Computed values

DFT (PBEsol) gives the band of the symmetric Ge-H stretch of GeH2 bonded to Ge (one mode per cell) at the reacting site after the step Ge2H6(g) → Ge2H5* + H* (at neighbouring atoms of two dimers in one row (bare Si and bare Si)) on clean Si(001)-(2×1) surface (2.4 nm² cell) (remark: not checked against measurements; the product may have lower forms; rough, from few k-points) an IR intensity per cell summed over both in-plane directions of 56 km/mol.
DFT (PBEsol) predicts that the band of the Si-N stretch of NH2 bonded to Si (mixed with the motion of the slab's own bonds; skeletal bend at Si bonded to four N; 9 modes per cell) on NH2/NH-terminated β-Si3N4(0001) (6.0 NH2 nm⁻², 6.0 NH nm⁻²) (1.5 nm² cell) (remark: not checked against measurements) has an infrared intensity I_⊥ (per cell, field perpendicular to the surface plane) of 87 km/mol.
DFT (PBEsol) predicts that the band of the antisymmetric deformation of CH3 bonded to O (mixed with the antisymmetric deformation of CH3 bonded to C; 2 modes per cell) at the reacting site after the step O-H* + Hf(MeCp)2Me(OMe) → O-Hf(MeCp)2(OMe)* + CH4 on α-cristobalite SiO2(101) with 4.9 single silanols per nm² (1.6 nm² cell) (remark: not checked against measurements; the product may have lower forms; rough, from few k-points) has an IR intensity per cell summed over both in-plane directions of 5.0 km/mol.